- CoAgCu2 intermetallic (P4/mmm), at 7.5 GPa: DFT (PBE) (V − V_0)/V_0 -4.939 %
- cadmium mercury zinc sulfide Cd3HgZn2S6 (Cm): PET-OMat-S (machine-learned potential) lowest q = 0 optical phonon frequency ν_opt (minus sign if imaginary) 28.19 cm^-1
- Ti2IrCu intermetallic (P2_1/m): PET-OMat-S (machine-learned potential) bulk modulus 140 GPa
- CO2 (P3_221), at 2.5 GPa: HSE06@PBE computed E_g^dir 8.840 eV
- GeSi3 (C2): r²SCAN+rVV10 (remark: doubtful) density of states N(E) averaged over approximately E_F ± 0.2 eV 0.057 states/eV per atom
- Sr2TeO5 (C2/c): SevenNet-0 (machine-learned potential) formation energy -2.16 eV/atom
- hafnium titanium oxide HfTiO4 (P4/mmm): DFT (PBE) volume 10.1 Å³/atom
- ZrMoN2 (P3m1): DFT (PBEsol) volume 13.2 Å³/atom
- HfTi2Mo3N6 (P3m1): MS2 (remark: doubtful: it includes the strain energy of another functional's geometry) formation energy -0.99 eV/atom
- potassium bismuth lead oxide KBiPb2O6 (I-42m): DFT (PBEsol) volume 14.7 Å³/atom
- BaMgAs (I4/mmm): DFT (PBE) calculated density 4.023 g/cc, average distance from each atom to its closest neighbor 2.817 Å, c-axis length 15.23 Å, avg. 1NN shell distance (Mg site) 2.553 Å
- PdIn intermetallic (Pm-3m): PET-OMat-S (machine-learned potential) volume 18.1 Å³/atom
- W4S5Se3 (Pm), Pm-ordered, unlike-pair fraction 45%: PBE+D3(BJ) total energy with respect to the Pm configuration with 35% unlike-atom pairs -4.662 meV atom⁻¹
- Tm3CoAl10 intermetallic (Pmmm): DFT (PBE) volume 19.3 Å³/atom
- HfZr5Ti4Si6 (Amm2): revPBE computed E_g 0.00 eV
- InAlSb2 (Pmn21), -1.5% biaxial strain in the (100) plane: DFT (PBE) volume 32.7 Å³/atom